First-principles data

The reaction O-H* + SiCl4 + NMe3 → O-SiCl3* + NMe3·HCl (first ligand exchange) on α-cristobalite SiO2(101) with 4.9 single silanols per nm² (1.63 nm² cell) was studied in HSE06-D3(BJ)//r2SCAN+rVV10 with a CCSD(T) cluster correction (remark: not checked against measurements), where its ΔE_coads, both molecules before reaction, negative if bound equals -1.39 eV, its ΔE_rxn (separated reactants → separated products) equals -1.22 eV, its energy of the adsorbed products relative to the separated reactants, prior to desorption equals -2.73 eV and its gaseous product desorption energy equals 1.51 eV. The etch step (*Si)(*SiH)Si(OH)2 + H2O(g) + NH3(g) → (*Si)Si(OH)3 + *SiH2 + NH3(g) (H2O breaking the Si-Si chain bond, with NH3 as the proton's relay; once the site has reacted with 1 H2O) on Si(110):H (1 H per top Si) (1.25 nm² cell) was studied in HSE06-D3(BJ)//r2SCAN+rVV10 (remark: not checked against measurements), where its E_coads (both molecules before reaction, negative when bound) equals -0.97 eV. Within r2SCAN+rVV10, the etch step (*Ge)2(*GeH)Si(OH) + H2O(g) + H2O(g) → (*Ge)2Si(OH)2 + *GeH2 + H2O(g) (H2O breaking the Si-Ge dimer bond, with a second H2O as the proton's relay) on OH/H-terminated Si₀.₅Ge₀.₅(100) (OH on Si and H on Ge in each dimer, alternating sides of the row) (at the Si that starts bonded to O at 1.66, Ge at 2.39, Ge at 2.39 and Ge at 2.46 Å, whose 2.46 Å bond breaks, 1.22 nm² cell) (remark: not checked against measurements; one random arrangement of the alloy) is found to have an E_coads (both molecules before reaction, negative when bound) of -1.35 eV, a ΔE (separated reactants → separated products) of -1.01 eV, a rxn energy (sep. reactants → sep. products, best site found) of -1.07 eV, a ΔE (separated reactants → adsorbed products) of -1.35 eV and a desorption energy of the gas-phase product of 0.34 eV. Within HSE06-D3(BJ)//r2SCAN+rVV10, the etch step (*N)2(*NH)SiF + HF(g) + H2O(g) → (*N)(*NH)SiF2 + *NH + H2O(g) (HF breaking the Si-N back bond (to *N), with H2O as the proton's relay) on beta-Si₃N₄ (0001) surface bearing 6.0 NH₂ and 6.0 NH per nm² (1.50 nm² cell) (remark: not checked against measurements) is found to have an E_coads of both molecules before reaction (negative if bound) of -1.31 eV, a ΔE_rxn (separated reactants → separated products) of 0.21 eV, a most favorable ΔE_r among the sites examined, with reactants and products both at infinite separation of -0.13 eV and a ΔE_rxn (separated reactants → adsorbed products, before desorption) of -0.23 eV. Within rev-vdW-DF2//r2SCAN+rVV10, the etch step (*N)(*O)2Si(NH2) + HF(g) + NH3(g) → (*O)2SiF(NH2) + *NH + NH3(g) (HF breaking the Si-N back bond, with NH3 as the proton's relay) on amorphous Si₂N₂O surface with 1.7 NH₂/nm², 3.4 OH/nm² and 3.4 NH/nm² (at the Si that starts bonded to O at 1.63, O at 1.64, N at 1.71 and N at 1.72 Å, whose 1.72 Å bond breaks, 1.18 nm² cell) (remark: not checked against measurements; a proton is already shared or passed in the adsorbed state; one patch of a glass that a learned potential made; one site of one small amorphous model; other bonds change too; the surface is metastable, as it has a lower form) is found to have an E_coads (both molecules before reaction, negative when bound) of -1.67 eV.